Computed values

Formula, Symmetry, Theory, Result
Sn3AgSe4, "Cmmm, No. 65", r2SCAN+rVV10, nearest-neighbour bond length d(Ag–Se) 2.86 Å; nearest-neighbour bond length d(Sn–Se) 2.91 Å
LiTl2RuCl6, P-3m1, r2SCAN+rVV10, nearest-neighbour bond length d(Ru–Cl) 2.37 Å; nearest-neighbour bond length d(Li–Cl) 2.49 Å; nearest-neighbour bond length d(Tl–Cl) 3.31 Å
C32H30N4O10, P-1, r2SCAN+rVV10, nearest-neighbour bond length d(H–O) 0.97 Å; nearest-neighbour bond length d(C–H) 1.08 Å; nearest-neighbour bond length d(C–O) 1.22 Å; nearest-neighbour bond length d(C–N) 1.32 Å; C–C nearest-neighbor distance 1.36 Å
MoPt2-type Pt2W, -, r2SCAN, Pt–Pt nearest-neighbor distance 2.71 Å; nearest-neighbour bond length d(W–Pt) 2.77 Å
POF, "Pna21, No. 33", r2SCAN+rVV10, nearest-neighbour bond length d(P–F) 1.58 Å; nearest-neighbour bond length d(P–O) 1.61 Å
TlMnInBr6, P-31c, r2SCAN+U+rVV10, nearest-neighbour bond length d(In–Br) 2.69 Å; nearest-neighbour bond length d(Mn–Br) 2.69 Å; nearest-neighbour bond length d(Tl–Br) 3.25 Å
FeAs4, "C2221, No. 20", r2SCAN, nearest-neighbour bond length d(Fe–As) 2.30 Å
In3Cu, "P21/m, No. 11", r2SCAN, nearest-neighbour bond length d(Cu–In) 2.74 Å
MnAgLa2Se5, "Cmcm, No. 63", r2SCAN, nearest-neighbour bond length d(Mn–Se) 2.49 Å; nearest-neighbour bond length d(Ag–Se) 2.60 Å; nearest-neighbour bond length d(La–Se) 3.08 Å
Sr2CaB2O6, "C2/m, No. 12", r2SCAN, nearest-neighbour bond length d(B–O) 1.37 Å; nearest-neighbour bond length d(Ca–O) 2.29 Å; nearest-neighbour bond length d(Sr–O) 2.61 Å
ScMnFeSi2, I-4m2, r2SCAN, Si–Si nearest-neighbor distance 2.32 Å; nearest-neighbour bond length d(Fe–Si) 2.35 Å; nearest-neighbour bond length d(Mn–Si) 2.35 Å; nearest-neighbour bond length d(Sc–Si) 2.87 Å
Np2RbF8, "C2/m, No. 12", r2SCAN+U, nearest-neighbour bond length d(Np–F) 2.32 Å; nearest-neighbour bond length d(Rb–F) 2.89 Å